DFT results

With DFT (PBEsol), we obtain for a substitutional yttrium atom (Y_Co) in alpha-cobalt a solute local moment of -0.2 μB and a defect-induced magnetic moment change ΔM of -4.1 μB. With RPBE, we obtain for a substitutional tin atom (Sn_Ni) in fcc nickel a solute local moment of -0.1 μB and a defect-induced magnetic moment change ΔM of -2.7 μB.